Calculated properties

Task: estimate the DFT-PBEsol result for the (100) surface plane of Ge1 Hf1 Ni1 in Pnma (9.7 Å film).
Answer: theoretical energy band gap 0.00 eV

Task: estimate the PBEsol+SOC result for the (110) surface plane of NaCl-type AmP (6.0 Å film).
Answer: theoretical energy band gap 0.00 eV

Q: What does HISS give for Ag4 Ba3 Sn2 in C2/m?
A: The theoretical energy band gap is 0.00 eV.

Q: What does HISS give for Al1 Ca1 Ga2 in Pnma?
A: The theoretical energy band gap is 0.00 eV.